Calculated properties

Calculations on the band of the bend of CH bonded to two C and Hf (mixed with the C-C stretch of CH bonded to two C and Hf; the 3rd highest in wavenumber of 5 such; 2 modes per cell) at the reacting site after the step O-Hf(C5H5)(NMe2)(OH)* + H2O → O-Hf(C5H5)(OH)2* + HNMe2 (earlier: HfCp(NMe2)3 binds at O-H and loses NMe2 as HNMe2, then H2O replaces the grafted group's NMe2 with OH, releasing HNMe2) on hydroxylated (101) face of α-cristobalite SiO2 with 4.9 OH nm⁻² present as single silanols (1.6 nm² cell) with rev-vdW-DF2 (remark: not checked against measurements; the product may have lower forms) yield a per-cell infrared absorption intensity for light polarized normal to the surface of 5.1 km/mol.